Simulation summary

## Mn2Pd6Sn (P-1)
r²SCAN results
N(EF): 0.36 per eV per atom

## Ni9Fe2Ti (P4/mmm, #123)
r²SCAN results
N(EF): 0.61 per eV per atom

## RhCa2B10 (Pbam, #55)
r²SCAN results
N(EF): 0.18 per eV per atom

## Mg2Sr3As4 (C2/m, #12)
r2SCAN+rVV10 results
N(EF): 0.082 per eV per atom

## WVNb (P4/nmm, #129)
r²SCAN results
N(EF): 1.07 per eV per atom

## AgZr3O (Cmcm, #63)
r²SCAN results
N(EF): 0.57 per eV per atom

## PdNi4Sc5 (P4/mmm, #123)
r²SCAN results
N(EF): 0.64 per eV per atom

## GaCu2Mg3 (Fd-3m, #227)
r²SCAN results
N(EF): 0.22 per eV per atom

## Pd12La2P7 (P-3, #147)
r²SCAN results
N(EF): 0.46 per eV per atom

## MgSc3 (P63/mmc, #194)
r²SCAN results
N(EF): 1.21 per eV per atom

## WNbCu6Te8 (P-4m2, #115)
r2SCAN+rVV10 results
N(EF): 0.32 per eV per atom

## PtSnSb (P2/m)
r²SCAN results
N(EF): 0.46 per eV per atom

## NiZr2 (C2/m, #12)
r²SCAN results
N(EF): 0.95 per eV per atom

## Al4Pt2Hf3 (C2/m, #12)
r²SCAN results
N(EF): 0.48 per eV per atom

## Sn2Pd2Mg2La (R-3m, #166)
r²SCAN results
N(EF): 0.45 per eV per atom

## Y8SbTe4Se3 (R-3m)
r2SCAN+rVV10 results
N(EF): 0.43 per eV per atom